DFT results

tetragonal ordered Hf₀.₅Zr₀.₅Ag in P4mm, tetragonal by r²SCAN => bulk modulus K 121 GPa
cubic Nd₃Cu₃Sb₄ in I4̄3d, cubic by r2SCAN+rVV10 => volume per atom 22.8 Å^3/atom
tetragonal CuAu₂O₄ in I4₁/a, tetragonal, (211) face by r2SCAN+U+rVV10 => E_surf 1.47 J/m2
monoclinic CaLa₂₃V₇BO₄₈ in Pm, monoclinic by HSE06 => E_form -3.31 eV atom⁻¹
hexagonal aluminium telluride in P6₁, hexagonal, Sb substituting for Te (SbTe) by the study of a defect (r2SCAN+rVV10, along one configuration coordinate) => room-temperature linewidth of the acceptor emission band 0.27 eV, HR factor of the defect 6.4
monoclinic GaTiO₃ in C2/m, monoclinic by r²SCAN => bulk modulus K 170 GPa
cubic NaRh₂Al in Fm3̄m, cubic by r²SCAN => volume per atom 14.2 Å^3/atom
monoclinic Zn₅O₄F₂ in Cm, monoclinic by r²SCAN => magnetic moment per atom 0.00 μB/atom
orthorhombic MnScTiO₄ in Imma, orthorhombic by r²SCAN => magnetic moment per atom 0.00 μB/atom
tetragonal Mg₂Ir₅AlB₂ in P4/mbm, tetragonal, neutral Mg vacancy (VMg) by r²SCAN => total magnetic moment change ΔM upon vacancy formation 0.00 μ_B
cubic zinc orthovanadate in P4₃32, cubic by r2SCAN+U => volume per atom 11.1 Å^3/atom
hexagonal niobium diselenide in P6₃/mmc, hexagonal by vdW-DF-cx => magnetic moment per atom 0.00 μB/atom
monoclinic Sr₂Al₂S₅ in C2/c, monoclinic by HSE06 => E_form -1.75 eV atom⁻¹
tetragonal AcRh₂Ge₂ in I4/mmm, tetragonal, non-spin-polarized by r²SCAN => E_form -0.91 eV atom⁻¹
tetragonal CuAl₂Se₄ in I4̄2m, tetragonal by r²SCAN => bulk modulus K 43 GPa
tetragonal KCaGd₂ScHfO₈ in P4̄2₁m, tetragonal by r²SCAN (remark: the magnetic order is undecided) => site magnetic moment (max.) 6.86 μ_B, magnetic polarization J 0.00 T, energy by which FM order is favored over the best competing order -1 meV per magnetic atom
hexagonal BTO in P6₃/mmc, hexagonal, (101̄0) face by r²SCAN => valence band maximum below the vacuum level 4.33 eV
rhombohedral Ag₄Zn₄Pt₃O₁₂ in R3m, rhombohedral by HSE06 => E_form -0.70 eV atom⁻¹
monoclinic Hg₂CdZnSeS₃ in Cm, monoclinic by HSE06 => theoretical bandgap energy 1.17 eV
monoclinic lead metaborate in P2₁/c, monoclinic by HSE06 => theoretical direct band gap 4.95 eV, theoretical fundamental gap including spin–orbit effects 4.45 eV
trigonal AlGeTe in P3̄m1, trigonal by vdW-DF3-opt2 => density ρ 4.46 g/cm³, decomposition energy ΔE_d (compound minus competing phases) -28 meV per atom
cubic IrPS in P2₁3, cubic by DD-r2SCANH with spin-orbit coupling => energy by which the lowest direct gap exceeds the band gap with the DD-r2SCANH functional 0.53 eV
monoclinic Sn₃O₂F₂ in C2/c, monoclinic by HSE06 => theoretical direct band gap 1.31 eV, theoretical fundamental gap including spin–orbit effects 1.30 eV
monoclinic Ca₇Zn₁₆GeSb₁₆ in Cm, monoclinic by HSE06 => density ρ 5.44 g/cm³, decomposition energy ΔE_d (compound minus competing phases) 23 meV per atom